rhombohedral CdNiO3 (cadmium nickel oxide) (#148); DFT-PBE; heat of formation -0.81 eV atom⁻¹
LuAlF6 (R-3); r2SCAN+rVV10; heat of formation -4.13 eV atom⁻¹
cubic ZrH3 (zirconium hydride) (#225); DFT-r2SCAN; heat of formation -0.28 eV atom⁻¹
orthorhombic HgNH2F (#51); HSE06+D3; heat of formation -0.68 eV atom⁻¹
beta-GaSe (#194); r2SCAN+rVV10; heat of formation -0.68 eV atom⁻¹ [measured: GaSe (phase not stated): formation enthalpy = -146.4 kJ/mol (298 K)]
rhombohedral Zr2AgN2I2 (#166); r2SCAN+rVV10; heat of formation -1.15 eV atom⁻¹
LaCo4Ge3P9 (R3); DFT-r2SCAN; heat of formation -0.56 eV atom⁻¹
orthorhombic intermetallic LaMg3NiIn (#63); DFT-PBE; heat of formation -0.23 eV atom⁻¹